Calculations on C_N (site 1 of 3) in Al4N3P [Pm] (ε_biaxial = +1.5%, strain plane (001) in the ordered-cell basis, doping level 1/12) with PBE yield a cell parameter a of 5.407 Å, a unit-cell parameter b of 3.349 Å, a lattice constant c of 5.786 Å, a mean dopant-site bond length (CN = 4) of 1.972 Å and a relative variation of the volume per atom of 0.945 %.
Calculations on a sheet of Al3BN4 with PBE yield an average nearest-neighbor distance of 1.627 Å, a vertical height h between the lowest and highest atoms of 0.000 Å, a cell parameter a of 5.969 Å, a mean separation ⟨d⟩ between boron and its 3 closest neighbors of 1.521 Å and a mean separation ⟨d⟩ between aluminum and its 3 closest neighbors of 1.797 Å.
Calculations on neutral H_i in ZnZrI6 [R3] (32-site supercell) with PBE+D3(BJ) yield a net spin magnetisation per cell of 1.001 Bohr magnetons and a largest atomic spin magnetic moment of 0.227 Bohr magnetons.
Calculations on the (11-20) surface of TiSiC2 [P3m1] (9.7 Å film) with RPBE (remark: doubtful: it includes the strain energy of another functional's geometry) yield a γ_surf of 1.63 J/m2.
Calculations on Pb_In (next to 1 As and 3 P) in In2PAs [R3m] (substitution level 1/14) with B3LYP yield a net spin magnetisation per cell of 1 Bohr magnetons and a largest atomic spin magnetic moment of 0.058 Bohr magnetons.
Calculations on FePtNi2(110) [Pmmm] (4.2-Å-thick slab) with r2SCAN yield a D(E) averaged from about 0.2 eV below to about 0.2 eV above E_F of 0.780 states/eV per atom, a spin polarisation near the Fermi level of -53.46 % and a largest atomic spin magnetic moment of 3.297 Bohr magnetons.
With PBE, we obtain for Ca4SiI2Br2 [P-42m] a computed bandgap of 0.36 eV.
Calculations on neutral As_Ga (next to 1 As and 3 Sb) in CuPt-ordered Ga2AsSb (28-site supercell) with revPBE+D3(BJ) yield a D(E) averaged from about 0.4 eV below to about 0.4 eV above E_F of 0.130 states/eV per atom.
With PET-MAD-S 1.6 (machine-learned potential), we obtain for K4AgAuAs2 [C2/m] a mean atomic volume of 29.5 A^3/atom.
With r²SCAN+SOC, we obtain for a two-dimensional crystal of In4Te2SeS [Pm] (2L) an electron affinity (EA) of 4.27 eV.
With PBE, we obtain for ScGaP2O8 [P-4] (remark: doubtful: it includes the strain energy of another functional's geometry) an enthalpy of mixing ΔH_mix from the I-4 end members ScPO4 and GaPO4 of 13.10 meV atom⁻¹.
With WC, we obtain for the (0001) surface of LiHg3 [P63/mmc] (7.1 Å film) (remark: doubtful: it includes the strain energy of another functional's geometry) a γ_surf of 0.47 J/m2.
With PBE, we obtain for Y2ScAlN4 [R-3m] a formation enthalpy of -1.50 eV/atom.
Calculations on Si(111) (15.8 Å layer with hydrogen surface passivation) with PBE yield an electron affinity (EA) of 3.84 eV.
With PBEsol, we obtain for neutral Va_Ge in Sr2Ni2SiGe [Pmm2] (24-atom supercell, referenced to the pure elements) an E_f of 2.15 eV.
Calculations on PdCoIr2Si8 [Cmmm] with r²SCAN+rVV10 (remark: doubtful: it includes the strain energy of another functional's geometry) yield an enthalpy of mixing ΔH_mix from the Cmmm end members PdCo3Si8 and PdIr3Si8 of 9.944 meV atom⁻¹.